Calculated properties

r2SCAN+rVV10 run on AlN(10-10), with one OH on each top Al and one H on each top N, after adsorbing 6.5 HCl per nm², 0.93 nm² cell (remark: a rebuilt layer, which a real surface needn't reach; from a provisional projection; the starting surface has a lower form) finished: mean ICOHP of the intact N–Al back bonds before modification, for surface N bonded to 1 H of the added atoms = -5.68 eV, ICOHP_avg,after of retained N–Al back bonds for surface N coordinated by 1 added H = -5.49 eV